Computed values

Compound  Space group  Method  Real part of the dielectric constant at a wavelength of 633 nm  Imaginary relative permittivity (2nk) at 633 nm
monoclinic BaCeCuS4  P21/m, no. 11  r²SCAN  1.7  4.9